I4/mmm In(110) on Pm-3m MgPd(110), fit 4 / r2SCAN+rVV10 / work per unit area to separate the interface into two free surfaces 1.70 J/m^2 / shortest interatomic distance across the interface 2.72 Å / contact potential Vc -0.137 eV
KBr(110) [Fm-3m] on ThNiSn(110) [F-43m], lattice match 3 / r2SCAN+rVV10 / work per unit area to separate the interface into two free surfaces 0.540 J/m^2 / shortest interatomic distance across the interface 2.63 Å / interface dipole potential -1.83 eV